Task: estimate the linear response in PBEsol result for Zr4Pd5Sb5 (space group I-4).
Answer: electron-phonon coupling constant 0.24

Task: estimate the linear response in PBEsol result for Ti₄N₃ (titanium nitride) (space group Cmmm).
Answer: electron-phonon coupling constant 0.40

Q: What does linear response in r2SCAN give for NiAl₂ intermetallic (space group Fm3̄m)?
A: The electron-phonon coupling constant is 0.33.

Q: What does linear response in r2SCAN give for Zr₂Nb₇Pb intermetallic (space group R3̄m)?
A: The electron-phonon coupling constant is 1.17.

Task: estimate the linear response in r2SCAN result for NbTc₂Ge (niobium technetium germanide) (space group Fm3̄m).
Answer: electron-phonon coupling constant 0.23

Task: estimate the linear response in r2SCAN result for ordered Zr₀.₇₅Ti₀.₂₅N (space group C2/m).
Answer: electron-phonon coupling constant 0.83

Q: What does linear response in PBEsol give for PaTcGe (protactinium technetium germanide) (space group Pnma)?
A: The electron-phonon coupling constant is 0.41.

Q: What does linear response in PBEsol give for LiC₅ (lithium carbide) (space group Cmmm)?
A: The electron-phonon coupling constant is 0.35.